Computed values

Si(100)-(2×1), with one H on each dimer atom, carrying the product of Si-H* + MoCp2H2 → Si-MoH2(C5H5)* + CpH, H2 adsorbed, 1.18 nm² cell | ωB97M-V//r²SCAN+rVV10 (remark: not checked against measurements; the precursor's own reaction is doubtful) | molecular E_ads, negative for exothermic adsorption -0.05 eV
clean (100) surface of TiN, MoO2Cl2 adsorbed on a full inhibitor layer of isopropanol (bound by iPrOH → C3H7O* + ½ H2; 5.0 per nm²), less one molecule per cell,, 1.78 nm² cell | r²SCAN+rVV10 (remark: not checked against measurements; it binds more strongly between the inhibitors) | molecular E_ads, negative for exothermic adsorption -2.02 eV
O-Ru(C5H5)(CO)2*-bearing amorphous TiO2 (4.1 OH per nm²) from O-H* + Ru(C5H5)(C2H5)(CO)2 → O-Ru(C5H5)(CO)2* + C2H6, H2 adsorbed, 1.46 nm² cell | optB88-vdW//r²SCAN+rVV10 (remark: not checked against measurements; one patch of a glass that a learned potential made) | molecular E_ads, negative for exothermic adsorption -0.12 eV
bare Cu(111), tetrakis(dimethylamido)hafnium adsorbed on a full inhibitor layer of 1,3-diisopropylimidazol-2-ylidene (bound by IiPr → IiPr*; 1.3 per nm²), less one molecule per cell,, 1.48 nm² cell | optB88-vdW//r²SCAN+rVV10 (remark: not checked against measurements) | molecular E_ads, negative for exothermic adsorption -1.35 eV
clean Ru(0001), bis(ethylcyclopentadienyl)ruthenium adsorbed on a full inhibitor layer of (dimethylamino)dimethyl(octyl)silane (bound by SiMe2(nOct)(NMe2) → SiC12H28N* + ½ H2; 1.9 per nm²), less one molecule per cell,, 1.57 nm² cell | r²SCAN+rVV10 (remark: not checked against measurements; the reference layer relaxed to a lower form) | molecular E_ads, negative for exothermic adsorption -1.25 eV
amorphous Al2O3 with 7.2 OH per 100 Å² of surface, trimethylindium adsorbed on a full inhibitor layer of aniline (bound by aniline + OH* → C6H6N* + H2O; 4.5 per nm²), less one molecule per cell,, 1.11 nm² cell | HSE06-D3(BJ)//r²SCAN+rVV10 (remark: not checked against measurements; one patch of a glass that a learned potential made; the slab has a lower form) | molecular E_ads, negative for exothermic adsorption -1.15 eV
amorphous HfO2 with 6.7 OH per 100 Å² of surface, HfCl4 adsorbed on a full inhibitor layer of pivalic acid (bound by tBuCOOH + OH* → C5H9O2* + H2O; 3.3 per nm²), less one molecule per cell,, 1.19 nm² cell | HSE06-D3(BJ)//r²SCAN+rVV10 (remark: not checked against measurements; includes a rearrangement of the surface; one patch of a glass that a learned potential made) | molecular E_ads, negative for exothermic adsorption -2.15 eV
amorphous SiO2 with 4.1 OH per 100 Å² of surface, (cyclopentadienyl)tris(dimethylamido)zirconium adsorbed on a full inhibitor layer of (dimethylamino)trimethylsilane (bound by SiMe3(NMe2) + H* → SiC3H9* + C2H7N; 2.8 per nm²), less one molecule per cell,, 1.45 nm² cell | rev-vdW-DF2//r²SCAN+rVV10 (remark: not checked against measurements; one patch of a glass that a learned potential made; the slab has a lower form) | molecular E_ads, negative for exothermic adsorption -0.70 eV